formula	system	functional	remark	result
β-Si3N4(0001) with 6.0 NH2 and 6.0 NH per nm²	band of the rock of CH3 bonded to Si (mixed with the bend of NH bonded to two Si; the 3rd highest in wavenumber of 3 such; 2 modes per cell) at the reacting site after the step N-H* + SiMe3Cl → N-SiMe3* + HCl, 1.5 nm² cell	rev-vdW-DF2	such values missed their lab check in r2SCAN+rVV10; the product may have lower forms; less sure, as it couples to atoms that were held	harmonic wavenumber (intensity-weighted mean) 673 cm-1
diamond cubic Si	B(Si)-Sb(Si) associate, charge 0, C3v symmetry, local vibrational mode: the highest of 2, 2-fold degenerate	DFT (r2SCAN)	-	harmonic wavenumber 637 cm-1; harmonic wavenumber (64-site cell, one k-point) 642 cm-1; harmonic wavenumber (¹⁰B in place of ¹¹B at the defect's B) 662 cm-1
ferroelectric orthorhombic HfO2	C(O)-H(i) associate, charge -3, at a 4-fold site of O, C1 symmetry, local vibrational mode: the 3rd highest of 4	HSE06 at r2SCAN's lattice	-	harmonic wavenumber 1093 cm-1
NH2/NH3-terminated AlN(0001) (3:1 ratio, all surface Al atoms capped)	band of the wag of NH2 bonded to Al (mixed with the torsion of NH2 bonded to Al; motion of the slab's own bonds; the 3rd highest in wavenumber of 3 such; 6 modes per cell), 1.0 nm² cell	DFT (PBEsol)	the slab has an unscreened polarization field	harmonic wavenumber (intensity-weighted mean) 576 cm-1